r2SCAN on HSE06 geometries run on monoclinic hafnium oxide, hydrogen–niobium defect pair (H_i–Nb_Hf), charge +1, spin 1/2, about C1 symmetry finished: N↑ − N↓ summed over all H atoms = 0.02 electrons, N↑ − N↓ summed over all Hf atoms = 0.04 electrons, N↑ − N↓ summed over all Nb atoms = 0.74 electrons, N↑ − N↓ summed over all O atoms = 0.20 electrons
r2SCAN on HSE06 geometries run on ordered Hf0.5Zr0.5O2 (Pc, No. 7), hydrogen–scandium defect pair (H_i–Sc_Hf), polar orthorhombic phase, Hf and Zr in alternate (001) planes, charge +1, spin 1/2, about C1 symmetry finished: N↑ − N↓ summed over all H atoms = 0.00 electrons, N↑ − N↓ summed over all Hf atoms = -0.01 electrons, N↑ − N↓ summed over all O atoms = 1.04 electrons, N↑ − N↓ summed over all Sc atoms = -0.01 electrons, N↑ − N↓ summed over all Zr atoms = -0.02 electrons